orthorhombic copper germanate, two-dimensional crystal, 2-layer by PBEsol+DMFT (remark: not the ground state) -> largest lasting moment of a d shell in the paramagnet 0.863 μB, largest instantaneous moment of a d shell 0.943 μB
MnFe₃PtPd (space group No. 25) by PBEsol+DMFT -> largest lasting moment of a d shell in the paramagnet 3.561 μB, largest instantaneous moment of a d shell 3.725 μB
Ba₂LaFe₃O₉ (space group No. 164), neutral Fe vacancy (V_Fe) (site 2 of 2), calculated in a cell of 45 atoms by PBEsol+DMFT -> largest lasting moment of a d shell in the paramagnet 3.756 μB, largest instantaneous moment of a d shell 3.916 μB
NbWIr3Co3 (space group Amm2) by PBEsol+DMFT -> largest lasting moment of a d shell in the paramagnet 0.312 μB, largest instantaneous moment of a d shell 1.716 μB